Computed values

TASK run on Ga5AlSb6 in #6, neutral Al self-interstitial (Al_{i}), periodic cell with 24 atoms finished: computed largest energy gap near the Fermi level = 0.690 eV, computed E_LUMO − E_HOMO = 0.000 eV
r2SCAN0 run on KAlC2O6 in #148, neutral O self-interstitial (O_{i}), periodic cell with 40 atoms finished: computed largest energy gap near the Fermi level = 7.723 eV, computed E_LUMO − E_HOMO = 7.723 eV